When the product complex of the gas-phase silylation Co(tmeda)Cl2 + SiH2Cl2 → Co(SiHCl2)(tmeda)Cl + HCl (quartet; tmeda: tetramethylethylenediamine) is calculated with ωB97X-D3(BJ), the separation of the hydrogen and chlorine atoms between which the reaction forms a bond is 1.31 Å and the Mayer bond order (MBO) of the H–Cl bond created during the reaction is 0.88.
We ran HSE06 hybrid DFT on the V_As + 2F defect close to the interface of Al₂O₃ on In₀.₅Ga₀.₅As(001) with cation termination (2.0 Å inside In₀.₅Ga₀.₅As from interface 1, the cation-terminated top In₀.₅Ga₀.₅As (001) surface capped by Al₂O₃) (remark: one site in one model; includes a wider rearrangement of the stack; not checked against measurements) and found that its binding energy (positive if bound) relative to 2 separate atoms of interstitial F 6.6 Å into the In0.5Ga0.5As (Fermi level at the VBM of In0.5Ga0.5As) is 3.78 eV, its binding energy (positive if bound) relative to 2 separate atoms of interstitial F 6.6 Å into the In0.5Ga0.5As (Fermi level at mid-gap of In0.5Ga0.5As) is 3.58 eV and its binding energy (positive if bound) relative to 2 separate atoms of interstitial F 6.6 Å into the In0.5Ga0.5As (Fermi level at the CBM of In0.5Ga0.5As) is 3.06 eV.